Crystal  Symmetry  System  Functional  Remark  Result
orthorhombic InO6TlZr2  Amm2, No. 38  -  PBE  -  formation energy -2.28 eV/atom
orthorhombic AlAsGa3P3  Amm2, No. 38  +2.4% uniaxial strain along [100]  PBE0@PBE  -  calculated smallest direct gap 2.544 eV
Ruddlesden-Popper Sr2TiO4  I4/mmm  +2% uniaxial strain along [100]  r2SCAN  -  energy relative to the unstrained cell 3.480 meV/atom; uniaxial stress, positive in tension 4.178 GPa
ZrHf3Si4  Pmm2  -  PET-OMAD-S (machine-learned potential)  without LO-TO splitting  highest zone-center phonon 359 cm-1